Compound  Space group  System  Functional  Remark  Result
Tb-Mg-Co compound TbMgCo₄  F-43m  (100) surface plane, top layer a half layer of Mg, then 2 Co  DFT (r2SCAN)  4f moments left out  μ_loc (topmost Co atoms) 1.78 Bohr magnetons
kyanite (Al2SiO5)  P-1  Ti on Al's site, site 2i at 0.45 0.7 0.7  r2SCAN with HSE06 band edges  -  no-phonon line energy for hole trapping by the defect in charge state 0 3.89 eV; Franck-Condon shift dFC for capture of a hole by a center of charge 0 1.14 eV; average vibrational quantum for hole capture by a center of charge 0 93 meV; lower bound on the Huang–Rhys factor S for hole capture in charge state 0 12.2; classical hole capture barrier (q = 0) 1.67 eV; PL band maximum ħω_max for radiative capture of a VBM hole in charge state 0 2.75 eV
Ca₂BiGaO₆ (calcium bismuth gallium oxide)  P2₁/c  N_O, 4e site (0.36, 0.21, 0.05)  DD-RSH-CAM  -  (2+/3+) charge transition level above the VBM 2.28 eV; (2+/3+) charge transition level below the CBM 1.33 eV; (-/0) charge transition level above the VBM 3.14 eV; (-/0) charge transition level below the CBM 0.48 eV
TiTaO4  Cmmm  (010) surface, ending in O over TiTaO2  DFT (r2SCAN)  -  workfunction 4.2 eV
LiTbSe₂ (lithium terbium selenide)  R-3m  Mg_Li, growth conditions most conducive to defect formation  r2SCAN with HSE06 band edges  further charges may be stable  formation energy at the VBM for charge state +1 -2.03 eV; formation energy at the VBM for charge state 0 0.26 eV
RbDyS₂ (rubidium dysprosium sulfide)  R-3m  V_Rb  r2SCAN+rVV10 with HSE06 band edges  -  unpaired-spin count for q = +1 0.00; unpaired-spin count for q = 0 1; unpaired-spin count for q = -1 0.00
Er-Pt-Zn compound ErPtZn  Pnma  (001) surface plane, top layer Er, then Pt  DFT (r2SCAN)  -  workfunction 3.1 eV
w-AlN  -  B_Al–V_N pair  PBE0  B_Al–v_N(-3) can rearrange into a lower defect; B_Al–v_N can rearrange into a lower defect  (3-/-) charge transition level above the VBM 5.89 eV
Ba-Ir-Pt-Zn compound Ba₂IrPtZn₆  Fm-3m  (110) surface plane, top layer Ba₂IrPtZn₂, then 4 Zn  DFT (r2SCAN)  -  workfunction 2.9 eV
Sr-Y-Pd-In compound SrYPd₄In₂  P-6m2  (10-10) surface plane, top layer a half layer of In, then YPd₂  DFT (r2SCAN)  -  workfunction 4.0 eV
Bi₄V₂O₁₁ (bismuth vanadium oxide)  Cm  Vac_O, site 2a: 0.92 0 0.75  r2SCAN with HSE06 band edges  further charges may be stable; The perfect crystal gains by a distortion that a defect or a carrier set off in another calculation, so it is probably unstable at 0 K, and these numbers are for the undistorted form  (+/2+) charge transition level above the VBM 2.14 eV; (+/2+) charge transition level below the CBM 1.56 eV
orthorhombic antiperovskite Ba₃SiO(010) slab  -  top layer a half layer of Ba, then O  r2SCAN+rVV10  -  workfunction 1.9 eV